- Ga3As2P (#119), (100) face, slab thickness = 10.0 Å: PBE0@PBE IP 5.76 eV
- MgZnSe2 (#156), (11-20) face, slab thickness = 6.1 Å: PBE+D4 IP 5.93 eV
- Hf3ZrSeS7, freestanding sheet: rev-vdW-DF2 IP 6.46 eV
- wurtzite carborundum, (10-10) face, hydrogen-terminated film, 10.7 Å thick: HSE06@PBE IP 5.53 eV
- K3GaP2 (C2/c), (110) surface, 14.6 Å film: optB88-vdW IP 3.55 eV
- GaAlBAs3 (#156), (11-20) face, slab thickness = 5.8 Å: DFT (PBE) IP 4.57 eV
- Al2TeSe, freestanding sheet: DFT (PBE) (remark: doubtful) IP 5.33 eV
- GaAl2N2As (#4), (100) face, slab thickness = 10.3 Å: HSE06@PBE IP 5.90 eV